Crystal & Symmetry & System & Functional & Result \\
\hline
titanium carbide (Ti$_{3}$C) & P6$_{3}$/mcm & - & DFT (r2SCAN) & formation energy -0.4 eV per atom \\
ScNbV$_{4}$In$_{2}$ intermetallic & P4/mmm & - & DFT (r2SCAN) & calculated band gap 0.0 eV \\
PbHfF8 & I-4m2 & - & DFT (r2SCAN) & mass that the first step gives off as F2 3.5 % \\
gallium chromium oxide (Ga$_{2}$CrO$_{5}$) & C2/m & - & r2SCAN+U & volume 10 Å³ per atom \\
barium lanthanum iron arsenide (BaLaFe$_{4}$As$_{4}$) & P4/mmm & - & DFT (r2SCAN) & net magnetic moment 0.0 μB per atom \\
Ru$_{2}$Be$_{17}$ intermetallic & R$\bar{3}$m & compare: mixture & BEEF-vdW against the same mixture relaxed again & energy in BEEF-vdW above the mixture of its competing phases -3 meV per atom \\
AgNiPS4 & P21/c & - & r2SCAN+rVV10 & volume 19 Å³ per atom \\
FeRuPd2Al4 & P4/mmm & - & DFT (r2SCAN) & net magnetic moment 0.0 μB per atom \\
ordered Zr$_{0.5}$Ti$_{0.5}$O$_{2}$ & Pca2$_{1}$ & - & DFT (r2SCAN) & net magnetic moment 0.0 μB per atom \\
cobalt scandium vanadium nitride (CoSc$_{2}$VN$_{4}$) & Cmcm & - & DFT (r2SCAN) & volume 10 Å³ per atom \\
strontium ruthenium oxide (SrRu$_{2}$O$_{4}$) & I4$_{1}$/amd & - & DFT (r2SCAN) & formation energy -1.5 eV per atom \\
yttrium aluminum selenide (YAl$_{3}$Se$_{6}$) & P$\bar{3}$1m & - & r2SCAN+rVV10 & volume 26 Å³ per atom \\
Ta$_{12}$W$_{12}$Os$_{5}$Au$_{3}$ intermetallic & Im$\bar{3}$ & - & DFT (r2SCAN) & shear modulus 125 GPa; Young's modulus 324 GPa \\
TaNiP & P-62m & - & DFT (r2SCAN) & centre of the filled Ni d states -2.88 eV \\
BiRu2O5 & P4/mmm & - & r2SCAN+rVV10 & net magnetic moment 0.0 μB per atom \\
FeIn$_{2}$SSe$_{3}$ & R$\bar{3}$m & - & r2SCAN+rVV10 & density 5.57 g/cm³; energy above competing phases 47 meV/atom; cohesive energy 3.64 eV/atom \\
Na2AgGaBi2 & P3m1 & - & r2SCAN+rVV10 & bulk modulus 40 GPa \\
CsRb2AuPb2Sn2 & Pmmn & (010) surface & r2SCAN+rVV10 & surface energy 0.3 J/m² \\
ZrNiCu2 & Cm & - & DFT (r2SCAN) & net magnetic moment 0.0 μB per atom \\
GeIn$_{2}$Se$_{2}$ & R3m & - & r2SCAN+rVV10 & density 5.44 g/cm³; energy above competing phases 3 meV/atom \\
nickel cobalt tin oxide (NiCo$_{2}$SnO$_{6}$) & R3 & - & r2SCAN+U+rVV10 & volume 10 Å³ per atom \\
yttrium technetium oxide (Y$_{2}$Tc$_{2}$O$_{7}$) & Fd$\bar{3}$m & - & DFT (r2SCAN) & shear modulus 102 GPa; Young's modulus 261 GPa \\
cadmium nickel rhodium oxide (CdNiRhO$_{4}$) & Imma & - & r2SCAN+U & net magnetic moment 0.1 μB per atom \\
calcium silver silicide (Ca$_{3}$Ag$_{4}$Si$_{3}$) & C2/m & - & DFT (r2SCAN) & density 5.20 g/cm³; energy above competing phases 15 meV/atom; cohesive energy 3.56 eV/atom; states at Fermi level 0.22 per eV per atom \\
P$_{2}$Se$_{6}$Sr & C2/m & - & DFT (r2SCAN) & formation energy -0.5 eV per atom \\
ruthenium iridium oxide (Ru$_{2}$IrO$_{7}$) & P4$_{2}$/mmc & - & r2SCAN+rVV10 & formation energy -0.8 eV per atom \\
zirconium titanium oxide (ZrTiO$_{3}$) & Ibca & - & r2SCAN+U & formation energy -3.3 eV per atom \\
Y2PtZrO6 & C2/m & - & r2SCANh & calculated band gap 2.5 eV \\
Ge2Sb4Se3 & P-3m1 & - & r2SCAN+D4 & net magnetic moment 0.0 μB per atom \\
B$_{4}$BiN$_{4}$ & P2$_{1}$/c & - & vdW-DF3-opt2 & density 4.71 g/cm³; energy above competing phases 27 meV/atom \\
Zn2V2O7 & P-1 & - & hybrid DFT (HSE06) & calculated least direct gap 4.17 eV \\
copper osmium niobium oxide (Cu$_{4}$OsNb$_{3}$O$_{12}$) & R$\bar{3}$ & - & r2SCAN+U & density 6.97 g/cm³; energy above competing phases 63 meV/atom \\